Calculated properties

We ran B2GP-PLYP-D3(BJ)//ωB97X-D3(BJ) on the gas-phase dissociative electron attachment e⁻ + Hdmap → CH2NMe2 + CH3CHOH⁻ (parent molecule: 1-dimethylamino-2-propanol) (remark: not checked against measurements) and found that its thermochemical threshold energy at 0 K is 3.64 eV.
When the gas-phase dissociative ionization e⁻ + Pd(allyl)H → PdH + allyl⁺ + 2 e⁻ is calculated with ωB97M-V//ωB97X-D3(BJ) (remark: not checked against measurements; unsure, as CCSD(T) disagrees), the thermochemical threshold energy at 0 K is 10.00 eV.
We ran ωB97M-V//ωB97X-D3(BJ) on ion-pair production in the gas phase (e + AlH₂F → AlH₂⁺ + F⁻ + e) (remark: not checked against measurements) and found that its thermochemical threshold energy at 0 K is 10.46 eV.
We ran ωB97M-V//ωB97X-D3(BJ) on the gas-phase dissociative electron attachment e⁻ + InMe2(NH2) → InMe(NH2)⁻ + CH3 (remark: not checked against measurements; a structure keeps a stray imaginary mode) and found that its thermochemical threshold energy at 0 K is 1.29 eV.
When the gas-phase dissociative electron attachment e⁻ + TiCl3(OSiMe3) → TiCl3 + OSiMe3⁻ is calculated with PBE0-D3(BJ)//ωB97X-D3(BJ) (remark: not checked against measurements), the thermochemical threshold energy at 0 K is 1.95 eV.
When the gas-phase ion-pair formation e⁻ + MoCl4(PMe3) → MoCl3(PMe3)⁺ + Cl⁻ + e⁻ is calculated with PBE0-D3(BJ)//ωB97X-D3(BJ) (remark: not checked against measurements), the thermochemical threshold energy at 0 K is 6.35 eV.
When the gas-phase dissociative electron attachment e⁻ + SeO2(OH) → SeO2⁻ + OH is calculated with ωB97M-V//ωB97X-D3(BJ) (remark: not checked against measurements), the thermochemical threshold energy at 0 K is -0.90 eV.
When the gas-phase ion-pair formation e⁻ + TiCp(NH2)3 → Ti(NH2)3⁺ + Cp⁻ + e⁻ is calculated with B2GP-PLYP-D3(BJ)//ωB97X-D3(BJ) (remark: not checked against measurements), the thermochemical threshold energy at 0 K is 8.00 eV.